compound & system & method & remark & electron binding energy of occupied level 19, numbered downward from the highest with degenerate levels taken together [eV] & electron binding energy of occupied level 20, numbered downward from the highest with degenerate levels taken together [eV] \\
\hline
gaseous LaCl2(OiPr) & name: dichloro(isopropoxo)lanthanum & G0W0@ωB97X-D3(BJ)//ωB97X-D3(BJ) & not checked against measurements & 26.9 & 30.5 \\